Formula; Symmetry; System; Theory; Result
BeAl2Te3Se; P1, #1; uniaxial strain ∥ [100]: -1.5%; PBEsol; "minimum optical phonon frequency ω_min at the Γ point (imaginary modes negative) 72.10 cm-1; ε_∞ (isotropic average) 8.039; orientationally averaged refractive index in the long-wavelength limit 2.835"
CaZnGeS4; I-4, #82; -; r2SCAN; "minimum optical phonon frequency ω_min at the Γ point (imaginary modes negative) 103.2 cm-1; ε_∞ (isotropic average) 5.255; orientationally averaged refractive index in the long-wavelength limit 2.292; birefringence Δn (n_e − n_o) -0.090"
Ca4SbTe2Cl; I4/mmm, #139; -; PET-MAD-S 1.6 (machine-learned potential); minimum optical phonon frequency ω_min at the Γ point (imaginary modes negative) -26.57 cm-1
Ba2ZnSeO6; Fm-3m, #225; -; PBEsol; minimum optical phonon frequency ω_min at the Γ point (imaginary modes negative) 132.1 cm-1
PtAl5; P-3m1, #164; -; LDA; minimum optical phonon frequency ω_min at the Γ point (imaginary modes negative) 72.18 cm-1
MgCdSSe; P3m1; +3% biaxial strain in the (0001) plane; r2SCAN; "minimum optical phonon frequency ω_min at the Γ point (imaginary modes negative) 29.74 cm-1; ε_∞ (isotropic average) 4.854; orientationally averaged refractive index in the long-wavelength limit 2.203"
Zr2Sn; Cmmm, #65; -; r2SCAN; minimum optical phonon frequency ω_min at the Γ point (imaginary modes negative) 94.32 cm-1
Ca3AlAsO3; P63/mmc, #194; -; MACE-MPA-0 (machine-learned potential); minimum optical phonon frequency ω_min at the Γ point (imaginary modes negative) -173.2 cm-1